Simulation summary

HfRhCo$_4$ (F-43m, #216)
functional: DFT (PBEsol)
theoretical electronic band gap: 0.00 eV

CdSe (P3$_1$21, #152)
functional: HSEsol
theoretical electronic band gap: 0.82 eV
measured: CdSe (phase not stated): band gap = 1.7 eV (n-type electrode)

CdAlGaSe$_3$Te (P1, #1)
functional: SOGGA11-X
theoretical electronic band gap: 4.16 eV

Rb$_2$ZnGeSe$_4$ (I-42m, #121), (100)-plane biaxial strain: -1%
functional: DD-RSH-CAM
theoretical electronic band gap: 3.38 eV